{"compound": "Ba₂Ir₂In", "space_group": "Immm", "method": "r²SCAN", "magnitude of the Ir quadrupole coupling constant [MHz]": 236, "Ir NQR frequency ν_NQR (highest line) [MHz]": 132}
{"compound": "R-3 CrGeTe3(0001) on P42/mmc PtS(100)", "method": "r2SCAN+rVV10 with HSE06 band edges", "remark": "this method missed its lab check", "E_v(CrGeTe₃) - E_v(PtS) [eV]": 0.07, "E_c(CrGeTe₃) - E_c(PtS) [eV]": -0.91}